Computed values

VSi2 (vanadium disilicide) (P6_222), free-standing (10-11) slab, 0.41 nm thick,, 9-atomic-layer slab with two Si-terminated surfaces, each cleaved 0.60 Å above the underlying Si layer; DFT (r2SCAN) (remark: magnetic here, unlike the bulk, perhaps spuriously); relaxed interlayer spacing d_1,2 (layers numbered from the top) 0.130 Å; relaxed interlayer spacing d_2,3 (layers numbered from the top) 0.524 Å; relaxed interlayer spacing d_3,4 (layers numbered from the top) 0.285 Å
Au (gold) (Fm-3m), free-standing (111) slab, 1.19 nm thick,, slab of 5 atomic layers, ordered H adlayer (6.8 atoms/nm²) on the top surface; DFT (r2SCAN) (remark: the adsorbed layer is unstable against desorbing as molecules); relaxed interlayer spacing d_1,2 (layers numbered from the top) 2.492 Å; relaxed interlayer spacing d_2,3 (layers numbered from the top) 2.381 Å; relaxed interlayer spacing d_3,4 (layers numbered from the top) 2.370 Å
Pt (platinum) (Fm-3m), free-standing (111) slab, 1.13 nm thick,, slab of 5 atomic layers, ordered Cl adlayer (7.5 atoms/nm²) on the top surface; DFT-PBEsol; relaxed interlayer spacing d_1,2 (layers numbered from the top) 2.269 Å; relaxed interlayer spacing d_2,3 (layers numbered from the top) 2.245 Å; relaxed interlayer spacing d_3,4 (layers numbered from the top) 2.246 Å
Ni2Si (dinickel silicide) (Pnma), free-standing (100) slab, 0.74 nm thick,, 18-atomic-layer slab with two Ni-terminated surfaces, each cleaved 0.63 Å above the underlying Ni layer; DFT (r2SCAN); relaxed interlayer spacing d_1,2 (layers numbered from the top) 0.620 Å; relaxed interlayer spacing d_2,3 (layers numbered from the top) 0.049 Å; relaxed d_3,4 (top layer = 1, negative for inverted layer order) -0.042 Å
WSi2 (tungsten silicide) (I4/mmm), free-standing (110) slab, 1.14 nm thick,, slab of 5 atomic layers, ordered O adlayer (5.6 atoms/nm²) on the top surface; DFT (r2SCAN); relaxed interlayer spacing d_1,2 (layers numbered from the top) 2.268 Å; relaxed interlayer spacing d_2,3 (layers numbered from the top) 2.271 Å; relaxed interlayer spacing d_3,4 (layers numbered from the top) 2.276 Å
OsSi (Pm-3m), free-standing 0.42 nm thick (111) film, 5 atomic layers, both faces Si-terminated; DFT (r2SCAN); relaxed interlayer spacing d_1,2 (layers numbered from the top) 0.794 Å; relaxed interlayer spacing d_2,3 (layers numbered from the top) 0.813 Å; relaxed interlayer spacing d_3,4 (layers numbered from the top) 0.813 Å
Pt2Si (diplatinum silicide) (I4/mmm), free-standing (101) slab, 0.66 nm thick,, 6 atomic layers thick, Pt surface and Si subsurface layers on each side, 0.82 Å apart before relaxation; DFT (r2SCAN); relaxed interlayer spacing d_1,2 (layers numbered from the top) 0.541 Å; relaxed interlayer spacing d_2,3 (layers numbered from the top) 0.910 Å; relaxed interlayer spacing d_3,4 (layers numbered from the top) 1.567 Å
PtAl2 (platinum dialuminide) (Fm-3m), free-standing (110) slab, 0.63 nm thick,, 3-atomic-layer-thick film; DFT (r2SCAN); relaxed interlayer spacing d_1,2 (layers numbered from the top) 1.987 Å; relaxed interlayer spacing d_2,3 (layers numbered from the top) 1.987 Å